HSE06 run on orthorhombic Sb2Se3 in Pnma, interstitial Se finished: trap level E_t − E_v (0/2−) = 0.95 eV, trap depth E_c − E_t (0/2−) = 0.45 eV
r²SCAN+rVV10 with HSE06 band edges run on ZnIn2TeSe3 in P1, triclinic, indium vacancy (VIn), Wyckoff site 1a, (x, y, z) = (0.49, 0.52, 0.0), atomic chemical potentials minimizing the defect formation energy (remark: further charges may be stable) finished: defect formation energy at mid-gap = 2.56 eV
r²SCAN with HSE06 band edges run on AgCd2AlS4 in I-42m, tetragonal, cadmium on the aluminum site (CdAl) (remark: further charges may be stable) finished: trap level E_t − E_v (0/−) = 0.64 eV, trap depth E_c − E_t (0/−) = 1.83 eV
r²SCAN+rVV10 run on In0.636Sb0.364P in F-43m, random alloy (remark: The cell didn't keep the structure that is given, since its atoms moved up to 1.6 Å from their sites, so its values are those of a distorted form) finished: mean In–P bond distance in the given structure = 2.57 Å, mean Sb–P bond distance in the given structure = 2.70 Å
r²SCAN run on HfNiSi in Pnma, orthorhombic, neutral hafnium vacancy (VHf), Hf-rich conditions finished: formation energy = 4.2 eV
r²SCAN run on Hg2(AsO4)F in C2/c, monoclinic finished: closest As–O contact distance = 1.69 Å, closest Hg–O contact distance = 2.13 Å, closest Hg–F contact distance = 2.42 Å
r²SCAN with HSE06 band edges run on AgAlSeS in Cc, monoclinic, sulfur on the aluminum site (SAl) finished: trap level E_t − E_v (+/0) = 0.58 eV, trap depth E_c − E_t (+/0) = 2.10 eV, trap level E_t − E_v (0/−) = 1.21 eV, trap depth E_c − E_t (0/−) = 1.48 eV, trap level E_t − E_v (−/2−) = 1.79 eV, trap depth E_c − E_t (−/2−) = 0.89 eV
r²SCAN run on Ba2Ir3O10 in C2/m finished: closest Ir–O contact distance = 1.81 Å, closest Ba–O contact distance = 2.65 Å
r²SCAN+rVV10 with HSE06 band edges run on HfS2 in P6_3/mmc, hexagonal, sulfur-site phosphorus (PS) finished: emission FWHM at 300 K for electron capture in charge state 0 = 0.40 eV
r²SCAN run on HfWSi in Pnma, (101) surface, ending in HfSi over Hf finished: mean in-plane tensile surface stress = 1.3 N/m
r²SCAN+rVV10 run on CsHgI2F in P2_1/m, monoclinic finished: atomic volume = 36 Å³/atom
r²SCAN+U run on 9R-CsNiF3, (10-11) slab, terminated by half a plane of CsF over Cs finished: F surface-atom displacement along the outward normal, referenced to the slab center = -0.27 Å, Cs surface-atom displacement along the outward normal, referenced to the slab center = -0.11 Å
r²SCAN+rVV10 run on ordered SrTe0.2Se0.8 in I4/m, tetragonal, (310) slab, terminated by Sr over Sr3TeSe4 finished: γ_surf = 0.5 J m-2
HSE06 run on Ag2In2TeSe3 in C2, monoclinic, selenium-site fluorine (FSe), crystallographic site 4c, frac. coords. [0.25, 0.27, 0.74] finished: trap level E_t − E_v (+/0) = 0.92 eV, trap depth E_c − E_t (+/0) = 0.01 eV
r²SCAN run on CuFeCr4S8 in F-43m, (110) surface, ending in half a plane of Cr2S4 over CuFeCr2S4 finished: computed surface electronic gap = 0.28 eV
r²SCAN with HSE06 band edges run on defect chalcopyrite ZnGa2S4, sulfur on the gallium site (SGa), 2c site (0, 0.5, 0.25), most favorable growth conditions for this defect (remark: further charges may be stable) finished: defect formation energy at mid-gap = 2.60 eV
HSE06 run on monoclinic HfO2 in P21/c, In on Hf's site next to N on O's site finished: metastable trap level E_t − E_v (0/−) = 2.06 eV, metastable trap depth E_c − E_t (0/−) = 3.62 eV, metastable trap level E_t − E_v (−/2−) = 2.00 eV, metastable trap depth E_c − E_t (−/2−) = 3.69 eV
r²SCAN with HSE06 band edges run on Cs5BiMo4O16 in C2/c, F on O's site, site 8f at 0.2 0.44 0.49, in the growth that favours it most finished: defect formation energy of the +1 charge state for E_F at the valence band edge = -2.24 eV, defect formation energy of the 0 charge state for E_F at the valence band edge = 1.32 eV, defect formation energy of the -1 charge state for E_F at the valence band edge = 5.67 eV
r²SCAN run on GaTaO4 in C2/m, monoclinic, (001) slab, terminated by O over O and GaO, from the bulk band edges finished: ionisation energy = 7.3 eV
r²SCAN with HSE06 band edges run on Ga2SiS in I-42d, tetragonal, silicon on the gallium site (SiGa) finished: ZPL (h⁺ capture at q = -1) = 1.49 eV, Franck-Condon shift d_FC for capture of a hole by a center of charge -1 = 1.01 eV, avg. phonon energy (h⁺ capture at q = -1) = 12 meV, Huang–Rhys factor S (lower bound, hole capture, q = -1) = 81.4, classical barrier height E_b for nonradiative h⁺ capture at q = -1 = 0.06 eV
r²SCAN run on ThSi in Pnma, orthorhombic, (101) slab, terminated by Th over Si finished: vacuum work function = 3.5 eV
r²SCAN run on PrOsPO in P4/nmm, tetragonal, (101) slab, terminated by P over OsO finished: mean in-plane tensile surface stress = 1.3 N/m
r²SCAN run on β-Si3N4, magnesium-oxygen pair (MgSi–ON) (remark: the host may rearrange around Mg_Si–O_N(-3)) finished: metastable trap level E_t − E_v (2−/3−) = 4.36 eV
r²SCAN run on Ga2AlN3 in Imm2, (132) surface, ending in Ga2AlN3 over Ga2AlN3 finished: averaged surface energy E_surf = 2.19 J m-2, height of occupied surface states above the valence-band maximum (VBM) = 0.24 eV, empty surface state depth below E_C = 0.24 eV, average isotropic surface stress (positive = tensile) = -0.7 N/m
HSE06 run on Li2SnSe3 in Cc, monoclinic, native selenium interstitial (Se_i) finished: trap level E_t − E_v (2+/+) = 0.65 eV, trap depth E_c − E_t (2+/+) = 1.56 eV, trap level E_t − E_v (+/0) = 0.82 eV, trap depth E_c − E_t (+/0) = 1.39 eV
r²SCAN run on Zn2HfO4 in C2/m, monoclinic, (20-1) slab, terminated by O over Zn finished: O surface-atom displacement along the outward normal, referenced to the slab center = 0.13 Å
HSE06 run on Sb2Te3 in C2/m, (10-1) surface, ending in Te over Sb, from the bulk band edges finished: ionisation energy = 4.7 eV
r²SCAN run on Ba3Co(CN)3 in P6_3/m, hexagonal, (0001) slab, terminated by Ba3Co(CN)3 over Ba3Co(CN)3 finished: height of occupied surface states above the valence-band maximum (VBM) = 0.39 eV, empty surface state depth below E_C = 0.14 eV, mean in-plane tensile surface stress = 0.7 N/m
HSE06 run on AgAsSeO6 in P312, trigonal, (10-10) slab, terminated by Se over 2 O, from the bulk band edges finished: ionisation energy = 7.4 eV
r²SCAN with HSE06 band edges run on chalcopyrite BeSiN2, native nitrogen interstitial (N_i), at the defect's most favorable μ limit (remark: further charges may be stable) finished: defect formation energy of the +3 charge state for E_F at the valence band edge = 3.45 eV, defect formation energy of the +2 charge state for E_F at the valence band edge = 3.56 eV, defect formation energy of the +1 charge state for E_F at the valence band edge = 4.52 eV, defect formation energy of the 0 charge state for E_F at the valence band edge = 7.04 eV, defect formation energy of the -1 charge state for E_F at the valence band edge = 10.85 eV
r²SCAN with HSE06 band edges run on YScO3 in Ibca, orthorhombic, scandium-site zirconium (ZrSc), 8c site (0.46, 0, 0.25), most favorable growth conditions for this defect finished: defect formation energy at mid-gap = -1.60 eV
r²SCAN run on popovite (Cu5O2(AsO4)2), (111) slab, terminated by O over O finished: O surface-atom displacement along the outward normal, referenced to the slab center = 0.05 Å